Calculated properties

Within PBEsol, Cd$_2$SrS$_3$ (Immm, orthorhombic) is found to have a min. optical phonon freq. at Γ (imag. as negative) of -30.97 1/cm. VPd (Pmma, orthorhombic) (under uniaxial strain of +0.75% in the [100] direction) was studied in HSE12, where its calculated VBM–CBM gap equals 0.00 eV. Within PET-MAD-S 1.6 (machine-learned potential), CuScTe$_2$ (I-42d, tetragonal) is found to have an elastic stiffness constant C$_{44}$ of 12.14 GPa, a Poisson's ratio ν$_H$ in the Hill approximation of 0.428, an aggregate compressional wave velocity V$_P$ of 3.397 km s⁻¹, a polycrystalline transverse sound velocity of 1.205 km s⁻¹ and a Θ$_D$ (elastic) of 130.7 K. Within HSEsol, MgPbPAs (I2$_1$2$_1$2$_1$, orthorhombic) is found to have a calculated VBM–CBM gap of 0.70 eV. Within SevenNet-0 (machine-learned potential), Cd$_6$Te$_3$S$_2$Se (Cm, monoclinic) is found to have a volume of 31.6 Å^3/atom. Within PBEsol+D3, Sr$_5$CdO$_6$ (C2/m, monoclinic) (remark: doubtful: it includes the strain energy of another functional's geometry) is found to have a heat of formation of -2.56 eV per atom. CoSbS (Pca2$_1$, orthorhombic) was studied in HSE06, where its frequency of the highest optical mode at Γ in the computed cell equals 384.5 1/cm. ZnTeO4 (P2/c) was studied in HSE06, where its min. optical phonon freq. at Γ (imag. as negative) equals 103.2 1/cm.